Bi$_{2}$In$_{4}$SbSe in I$\bar{4}$2m, no. 121 by SevenNet-0 (machine-learned potential) → bulk modulus K 33 GPa
Mg$_{2}$S$_{2}$Te$_{3}$Zn$_{3}$ in Imm2, no. 44 by MACE-MPA-0 (machine-learned potential) → bulk modulus K 41 GPa
Ni-Ag-Au-In compound Ni$_{3}$AgAu$_{2}$In$_{6}$ in R$\bar{3}$, no. 148 by GGA-PBEsol → bulk modulus K 97 GPa
magnesium platinum palladium germanide Mg$_{4}$PtPdGe$_{2}$ in P$\bar{6}$m2, no. 187 by GGA-PBEsol → bulk modulus K 90 GPa
Cd4MgZnSe5Te in Cm by PET-OMat-S (machine-learned potential) → bulk modulus K 44 GPa
Ag-In-Al compound Ag$_{3}$InAl$_{6}$ in P$\bar{3}$m1, no. 164 by GGA-PBEsol → bulk modulus K 84 GPa
Ag$_{3}$FO$_{4}$S in P$\bar{4}$3m, no. 215 by SevenNet-0 (machine-learned potential) → bulk modulus K 53 GPa
Ag$_{2}$S$_{3}$Sb in Imm2, no. 44 by HSE06 hybrid DFT (remark: doubtful: it relaxed to a cell whose proportions differ from the given one's by over 8%) → bulk modulus K 43 GPa